DFT results

According to r2SCAN, LiMn in Pm-3m, #221 (remark: not the ground state) has an average volume per atom of 16.3 Å³ per atom. At the MACE-MPA-0 (machine-learned potential) level, Cd6S4TeSe in R3, #146 shows a bulk elastic modulus of 44 GPa. At the vdW-DF-cx level, Sn2PbSSe2 in P3m1, #156 shows a bulk elastic modulus of 56 GPa. At the LAK level, Si2GeO6 in C222 (+1.5% biaxial strain in the (100) plane) shows a computed Eg^dir of 4.905 eV. At the r2SCAN level, a sheet of TiSnTaSe6 (remark: doubtful) shows a workfunction of 5.55 eV. At the LDA level, Ni3In2Sb2 in C2/m (+3% shear strain between [100] and [010]) shows a computed bandgap of 0.00 eV. At the PBE+U level, Mn2Sr2BaO6 in I4/mmm, #139 shows an a of 3.922 angstrom and a unit-cell edge length c of 21.20 angstrom. According to GFN1-xTB (tight binding), AlInPAs in R3m, #160 (+2% biaxial strain in the (10-10) plane) has an average volume per atom of 24.1 Å³ per atom.